Compound, Symmetry, Method, Result
chromium ruthenium antimonide CrRuSb6, C2/m, r2SCAN+rVV10, states at Fermi level with spin-orbit coupling 0.51 per eV per atom
SrPtSn2Ge, I4mm, r2SCAN, formation energy -0.65 eV per atom
rhodium niobium oxide RhNbO4, I4_1md, r2SCAN, bulk over shear modulus 2.70; longitudinal sound speed 7.48 km/s; transverse sound speed 3.72 km/s; mean sound speed 4.18 km/s; Debye temperature 556 K; minimum lattice thermal conductivity 1.7 W/(m K)
Sc6IrAl5 intermetallic, Cmmm, r2SCAN, absorption of a small sphere in water (400 to 700 nm) 14 μm²/μm³; absorption of a small sphere in water (700 to 1350 nm) 3.3 μm²/μm³
YGaPo2, R-3m, r2SCAN+SOC, r2SCAN gap with the coupling 0.00 eV
BiGa2O2(AsO4), C2/c, HSE06, calculated band gap 3.44 eV
Heusler Pd2ZrAl, Fm-3m, r2SCAN, permittivity at 633 nm (ε1) 1.8; permittivity at 633 nm (ε2) 9.3
lanthanum iron silicide LaFe3Si2, P6_3/mmc, r2SCAN, colour CIELAB (L*) 77; colour CIELAB (a*) 2; colour CIELAB (b*) 4; colour CIELAB (C*) 4
ScTi2Cu6 intermetallic, R-3m, r2SCAN, "electrons per atom (filled shells, Sc 3d) 2.1; band centre from the Fermi level (filled shells, Sc 3d) -2.12 eV; electrons per atom (filled shells, Ti 3d) 3.0; band centre from the Fermi level (filled shells, Ti 3d) -1.64 eV; electrons per atom (filled shells, Cu 3d) 9.7; band centre from the Fermi level (filled shells, Cu 3d) -3.21 eV"
Sc5Hf5Sn6 intermetallic, Amm2, r2SCAN, calculated band gap with spin-orbit coupling 0.00 eV
Ni2Zn2Al intermetallic, Imma, r2SCAN, width of hyperbolic range 0.00 eV; mean interband ε2 from 800 to 2500 nm 29
Pt5Zn3 intermetallic, Cmmm, r2SCAN, elastic constant (C11) 259 GPa; elastic constant (C12) 189 GPa; elastic constant (C13) 179 GPa; elastic constant (C22) 288 GPa; elastic constant (C23) 180 GPa; elastic constant (C33) 282 GPa